Within DFT (r2SCAN), the Mössbauer hyperfine parameters of 121Sb in AuSb2O6 [P21/c] is found to have a chemical isomer shift of antimony with respect to InSb of 7.28 mm/s, a nuclear quadrupole coupling constant of antimony of -2.60 mm/s, an electric field gradient Vzz at Sb of 5.93 ×10²¹ V/m² and a quadrupole asymmetry parameter for antimony of 0.46.
Within r²SCAN+rVV10, the Mössbauer hyperfine parameters of 121Sb in SbPO4 [Pnma] is found to have a chemical isomer shift of antimony with respect to InSb of -6.42 mm/s, a nuclear quadrupole coupling constant of antimony of 13.49 mm/s, an electric field gradient Vzz at Sb of -30.8 ×10²¹ V/m² and a quadrupole asymmetry parameter for antimony of 0.06.
Within r²SCAN+rVV10, the Mössbauer hyperfine parameters of 121Sb in SnNaCs2Sb2 [Ibam] is found to have a chemical isomer shift of antimony with respect to InSb of 0.08 mm/s, a nuclear quadrupole coupling constant of antimony of 11.59 mm/s, an electric field gradient Vzz at Sb of -26.4 ×10²¹ V/m² and a quadrupole asymmetry parameter for antimony of 0.76.
Within DFT (r2SCAN), the Mössbauer hyperfine parameters of 121Sb in Li6Sb2S7 [C2/m] is found to have a chemical isomer shift of antimony with respect to InSb of -2.29 mm/s, a nuclear quadrupole coupling constant of antimony of 4.00 mm/s, an electric field gradient Vzz at Sb of -9.13 ×10²¹ V/m² and a quadrupole asymmetry parameter for antimony of 0.21.
The Mössbauer hyperfine parameters of 121Sb in Sb2F13 [P-1] was studied in r²SCAN+rVV10, where its chemical isomer shift of antimony with respect to InSb equals 9.68 mm/s, its nuclear quadrupole coupling constant of antimony equals -4.59 mm/s, its electric field gradient Vzz at Sb equals 10.5 ×10²¹ V/m² and its quadrupole asymmetry parameter for antimony equals 0.19.
The Mössbauer hyperfine parameters of 121Sb in Sc6SbP3S2 [C2/m] was studied in DFT (r2SCAN), where its chemical isomer shift of antimony with respect to InSb equals 1.29 mm/s, its nuclear quadrupole coupling constant of antimony equals 0.95 mm/s, its electric field gradient Vzz at Sb equals -2.16 ×10²¹ V/m² and its quadrupole asymmetry parameter for antimony equals 0.60.
Within r²SCAN+rVV10, the Mössbauer hyperfine parameters of 121Sb in AlNa2CsSb2 [Ibam] is found to have a chemical isomer shift of antimony with respect to InSb of 0.84 mm/s, a nuclear quadrupole coupling constant of antimony of -6.43 mm/s, an electric field gradient Vzz at Sb of 14.7 ×10²¹ V/m² and a quadrupole asymmetry parameter for antimony of 0.41.
The Mössbauer hyperfine parameters of 121Sb in ZnBa3Sb2O9 [P63/mmc] was studied in DFT (r2SCAN), where its chemical isomer shift of antimony with respect to InSb equals 7.59 mm/s, its nuclear quadrupole coupling constant of antimony equals -0.77 mm/s, its electric field gradient Vzz at Sb equals 1.76 ×10²¹ V/m² and its quadrupole asymmetry parameter for antimony equals 0.00.